DFT results

1. Au<sub>2</sub>Ba<sub>3</sub>OSr (space group C2/m): MACE-MPA-0 (machine-learned potential) volume 33.3 Å³/atom
2. Sc2ZrNiCu2Al3 (space group Amm2): LDA density of states within about 0.2 eV of the Fermi level 0.608 states/eV per atom
3. AgBa<sub>4</sub>CuO<sub>8</sub>Sb<sub>2</sub> (space group I4/mmm): MACE-MPA-0 (machine-learned potential) volume 19.7 Å³/atom
4. Ni2AuAgSb4 (space group P2/m): BEEF-vdW volume 21.5 Å³/atom
5. C<sub>3</sub>Y<sub>2</sub>Zr (space group P-3m1): r2SCAN formation energy -0.46 eV/atom
6. Al<sub>3</sub>Mo<sub>4</sub>Nb (space group P4/mmm): rSCAN theoretical band gap 0.00 eV
7. CH<sub>8</sub>N<sub>4</sub>O<sub>4</sub>S (space group P-1), at 2 GPa: r²SCAN+D3(BJ) lattice constant a 5.846 Å, lattice constant b 7.236 Å, lattice constant c 7.416 Å, density 2.033 g/cm³, mean distance to the nearest neighbour 1.171 Å, shortest distance from H to its first shell of neighbours 1.011 Å
8. Nb<sub>3</sub>S<sub>8</sub>Ti (space group P-3m1): LDA formation energy -1.29 eV/atom